{"formula": "gas-phase abstraction Co(EtCp)2 + OH → Co(cyclo[C(CH2CH2)CHCHCHCH])(EtCp) + H2O", "xc": "r²SCAN-D4//ωB97X-D3(BJ)", "remark": "the same calculation in ωB97M-V missed its lab check on transition metals' reaction enthalpies; a species has a lower, rearranged form", "reaction enthalpy at 298 K [kJ/mol]": -77.8}
{"formula": "substitutional Pt replacing one N atom at a depth of 4.8 Å beneath the N-terminated ε-TaN(10-11) surface", "xc": "rev-vdW-DF2", "remark": "this method missed its lab check on pure metals", "substitution energy (Pt taken from solid Pt, N returned to gaseous NH3 minus 3/2 H2) [eV]": 6.90}
{"formula": "α-quartz SiO2(0001) with 9.7 geminal silanols per nm²", "case": "Cl atom (bonded to Si; one of 2 alike) of intact adsorbed SiCl2, coverage 0.70 per nm²", "xc": "PBEsol ΔSCF on r²SCAN+rVV10 geometries", "remark": "its lab check passed, but had no case like this", "core-level Cl 2p3/2 binding energy (from the vacuum level of the adsorbate-free surface, calibrated to one measured line) [eV]": 204.51}
{"formula": "gas-phase dissociation GeCl3(hfac)⁻ → GeCl3 + hfac⁻", "case": "hfac: hexafluoroacetylacetonato", "xc": "ωB97M-V//ωB97X-D3(BJ)", "remark": "not checked against measurements", "dissociation energy at 0 K [eV]": 1.76}